Computed values

We ran HSEsol on the (10-10) surface of Sc₃NiGa₃Ge₂ in P-62m, No. 189 (11.4 Å film) (remark: doubtful: it includes the strain energy of another functional's geometry) and found that its E_surf is 1.14 J m⁻².

When Mo2AsP2 in Cm is calculated with DFT-PBEsol, the ΔE_f is -0.50 eV/atom.

We ran r2SCAN+rVV10 on Pb₂Sn₂Se₃Te in Amm2, No. 38 and found that its density is 7.368 g cm⁻³, its avg. NN distance r_NN is 2.816 Å, its a-axis lattice constant is 8.772 Å, its b lattice parameter is 4.326 Å, its length of lattice vector c is 12.07 Å and its mean shortest distance from Se to any other atom is 2.733 Å.

We ran DFT-r2SCAN on a titanium-for-hafnium substitution (TiHf) (site 2 of 3) in Hf₆C₅ in R-3m, No. 166 (1 in 18) and found that its DOS within ~0.4 eV of E_F is 0.371 states/eV per atom.

We ran DD-r2SCANH on SnZnS2 in P63mc and found that its calculated width of the largest electronic gap close to E_F is 1.230 eV and its calculated energy of the lowest unoccupied state relative to the highest occupied state is 1.230 eV.

When Mg2Pb3S3Se2 in C2/m is calculated with DFT-PBEsol, the calculated width of the largest electronic gap close to E_F is 0.425 eV and the calculated energy of the lowest unoccupied state relative to the highest occupied state is 0.425 eV.

When TiCoGa₂ in Cmcm, No. 63 is calculated with DFT-PBEsol, the ΔE_f is -0.44 eV/atom.

When a chlorine-for-sulfur substitution (ClS) in Sc₄PSe₂S in P2/m, No. 10 (1 in 4) is calculated with DFT-HSE06, the ΔE_sub is 1.87 eV.